At the RPBE ΔSCF on r2SCAN+rVV10 geometries level, an O atom (in C5MoO5; bonded to C; one of 5 alike) of reacted Mo(CO)6 (split into C5MoO5 (on Al and Ni) and CO (on Ni)) on clean (110) surface of NiAl (coverage 1.08 per nm²) (remark: not checked against measurements; other products may be lower) shows a core-level O 1s binding-energy shift (relative to O bonded to C in gaseous hexacarbonylmolybdenum, after adding the adsorbate-free surface's work function) of -2.54 eV.